First-principles data

OH-terminated amorphous SiO2 (4.1 OH nm⁻²), reaction [C4H10O2Si]H* + HfCp(NMe2)3 → [C4H10O2Si]Hf(C5H5)(NMe2)2* + HNMe2 (HfCp(NMe2)3 = (cyclopentadienyl)tris(dimethylamido)hafnium) at a full inhibitor layer of butyltrihydroxysilane (bound by Si(nBu)(OH)3 + H* → SiC4H11O2* + H2O; 2.8 per nm²), 10 Pa gas pressure, 1.45 nm² cell by transition-state theory on HSE06-D3(BJ)//r²SCAN+rVV10 (remark: not checked against measurements; from a constrained structure, not a true saddle; one patch of a glass that a learned potential made; the slab has a lower form; the true top may be higher; with estimated vibrations) → Arrhenius activation energy Ea with the adsorbed state as initial state, T = 250 °C 0.73 eV, base-10 logarithm of the unimolecular rate constant from the adsorbed state in s⁻¹ at 250 °C 3.2, log10 of the backward rate constant (s⁻¹) at 250 °C -0.2, log10 of the reactive sticking coefficient at 250 °C -7.4